F at the Σ3 (111)[1-10] symmetric tilt grain boundary in fcc Cu (most stable site, one solute atom per 0.66 nm²) was studied in r²SCAN, where its shortest F-Cu distance from the solute equals 2.28 Å, its Bader charge of the F solute equals -0.75 e and its Voronoi volume of the F solute equals 11.7 Å³.